With r2SCAN+rVV10, we obtain for As2SeS (space group Pc) a ΔH_f of -0.1 eV atom⁻¹.
With DFT (PBE), we obtain for Ti9S10 (space group P-6m2) a ΔH_f of -1.4 eV atom⁻¹.
With r2SCAN+rVV10, we obtain for rhombohedral IrTeBr (space group No. 160) a ΔH_f of -0.3 eV atom⁻¹.
With DFT (r2SCAN), we obtain for rhombohedral KAgLa₂Se₄ (space group No. 166) a ΔH_f of -1.8 eV atom⁻¹.
With DFT (PBE), we obtain for ThCr2Si2-type PrCo2Si2 (space group I4/mmm) a ΔH_f of -0.7 eV atom⁻¹.
Calculations on trigonal Ca₆N₃IF₂ (space group No. 164) with r2SCANh yield a ΔH_f of -1.9 eV atom⁻¹.
With r2SCANh, we obtain for Ra2AlNbO6 (space group Fm-3m) a ΔH_f of -3.1 eV atom⁻¹.
Calculations on rhombohedral NaBi₂TaO₆ (space group No. 146) with hybrid DFT (HSE06) yield a ΔH_f of -1.9 eV atom⁻¹.
Calculations on rhombohedral SiB₄CP₄ (space group No. 160) with DFT (PBE) yield a ΔH_f of -0.4 eV atom⁻¹.
With DFT (r2SCAN), we obtain for MnVO(AsO4) (space group C2/c) a ΔH_f of -1.9 eV atom⁻¹.
With DFT (PBE), we obtain for rock-salt YBi (space group Fm-3m) a ΔH_f of -0.9 eV atom⁻¹. Measurements on it find a formation enthalpy of -44 kcal/mol, or -0.954 eV/atom (NaCl type).
Calculations on orthorhombic BaVN₂Br (space group No. 20) with r2SCAN+rVV10 yield a ΔH_f of -1.5 eV atom⁻¹.
With r2SCAN+rVV10, we obtain for monoclinic Cu₂S₅ (space group No. 4) a ΔH_f of -0.1 eV atom⁻¹.
Calculations on SrCo2AsN (space group Cmcm) with DFT (r2SCAN) yield a ΔH_f of -0.5 eV atom⁻¹.
Calculations on monoclinic Mg(SO₃F)₂·2H₂O (space group No. 14) with r2SCAN+rVV10 yield a ΔH_f of -1.7 eV atom⁻¹.
Calculations on cubic Rb₂NbBr₆Cl (space group No. 227) (spin polarization neglected) with DFT (r2SCAN) yield a ΔH_f of -1.4 eV atom⁻¹.
Calculations on CsAu2As (space group P4/nmm) with DFT (r2SCAN) yield a ΔH_f of -0.4 eV atom⁻¹.
With DFT (r2SCAN), we obtain for trigonal CaTa₂C₃ (space group No. 164) a ΔH_f of -0.4 eV atom⁻¹.
With r2SCAN+U+rVV10, we obtain for monoclinic AgMnCl₄ (space group No. 14) a ΔH_f of -1.1 eV atom⁻¹.
With DFT (r2SCAN), we obtain for tetragonal HfVN (space group No. 129) a ΔH_f of -1.4 eV atom⁻¹.
With hybrid DFT (HSE06), we obtain for tetragonal LiCu₂SbS₄ (space group No. 111) a ΔH_f of -0.5 eV atom⁻¹.
Calculations on tetragonal SrSiAs₂ (space group No. 122) with r2SCAN+rVV10 yield a ΔH_f of -0.8 eV atom⁻¹.
With DFT (PBE), we obtain for cubic Fe₂RhSi (space group No. 216) a ΔH_f of -0.4 eV atom⁻¹.
With DFT (PBE), we obtain for orthorhombic EuIrBi (space group No. 62) a ΔH_f of -0.5 eV atom⁻¹.
With DFT (r2SCAN), we obtain for tetragonal KTiAs (space group No. 129) a ΔH_f of -0.7 eV atom⁻¹.
With DFT (r2SCAN), we obtain for monoclinic CuHgSCl (space group No. 10) a ΔH_f of -0.5 eV atom⁻¹.
With r2SCANh, we obtain for Ba2Hf3O8 (space group P-4m2) a ΔH_f of -3.7 eV atom⁻¹.
With DFT (r2SCAN), we obtain for tetragonal La₂V₂O₃Te₂ (space group No. 139) a ΔH_f of -2.4 eV atom⁻¹.
Calculations on tetragonal Ba₂Hg (space group No. 139) with r2SCAN+rVV10 yield a ΔH_f of -0.4 eV atom⁻¹.
Calculations on monoclinic magnesium ditelluride (MgTe₂) (space group No. 14) with DFT (r2SCAN) yield a ΔH_f of -0.7 eV atom⁻¹.
Calculations on cubic SrPdSi (space group No. 198) with DFT (r2SCAN) yield a ΔH_f of -0.8 eV atom⁻¹.
With DFT (PBE), we obtain for cubic Lu₃SnN (space group No. 221) a ΔH_f of -1.0 eV atom⁻¹.